Formula	Symmetry	System	Method	Band gap used in the calculation (HSE06 with spin-orbit coupling) [eV]
stannite CdCu$_2$SiTe$_4$	I-42m	temperature: 900, bands: hse06, carriers: electrons, doping: 19	r²SCAN's bands fitted to HSE06's (with spin-orbit coupling)	1.13